Computed values

Crystal; Symmetry; Method; Remark; Bulk modulus B0 [GPa]
trigonal MgNi5Te6; P-31m, trigonal; DFT (PBEsol); -; 99
cubic TiVMoCo; F-43m, cubic; MACE-MPA-0 (machine-learned potential); -; 194
orthorhombic VGaO3; Cmcm, orthorhombic; MACE-MPA-0 (machine-learned potential); not the ground state; 158
Y6FeSn2; P-62m; DFT (PBEsol); -; 59
tetragonal Zr2Nb2CN; P4mm, tetragonal; PET-OMat-S (machine-learned potential); -; 171
monoclinic Fe4Pt2Pd2Ni; C2/m, monoclinic; DFT (PBEsol); -; 210
tetragonal Rb2NaLiTe2; P-4m2, tetragonal; DFT (PBEsol); -; 19
orthorhombic Cu8In; Immm, orthorhombic; PET-MAD-S 1.6 (machine-learned potential); -; 122
monoclinic YSc5Ni2Zn4; C2/m, monoclinic; r2SCAN meta-GGA; -; 87
Mg3Rh2Cu; P4/mmm; PET-OMAD-S (machine-learned potential); -; 102
Mo4S5Se2Te; Pm; rVV10; -; 50
orthorhombic HfMo3; Immm, orthorhombic; DFT (PBEsol); -; 222
CmCl3; P63/m; r2SCAN meta-GGA; -; 41
orthorhombic Cu4Cd2TiSnSe4Te4; Amm2, orthorhombic; PET-OMat-S (machine-learned potential); -; 50
monoclinic Cu2HfS3; P21/m, monoclinic; PET-MAD-S 1.6 (machine-learned potential); -; 55
monoclinic Sr4Cu3AgZn2; Cm, monoclinic; r2SCAN meta-GGA; -; 38
monoclinic Al4Se5S; Cm, monoclinic; PET-MAD-S 1.6 (machine-learned potential); -; 33
TaS2; R-3m; r2SCAN+D3(BJ); -; 48
tetragonal RuCo2AlC; P4/mmm, tetragonal; r2SCAN meta-GGA; doubtful; 230
tetragonal MnRh5Cu2; I4/mmm, tetragonal; PET-OMat-S (machine-learned potential); -; 172
orthorhombic FeOs3In12; Amm2, orthorhombic; PET-OMat-S (machine-learned potential); -; 87
ZrPtPd4; F-43m; EAM (force field); -; 201
BaAuSn; P63/mmc; MACE-MPA-0 (machine-learned potential); -; 33
Zr2V3Ir; P63/mmc; DFT (PBEsol); -; 189